Q: What does SCAN give for the (11-20) surface of NaBeP (P-6m2) (3.7 Å film)?
A: The electron affinity is 1.8 eV.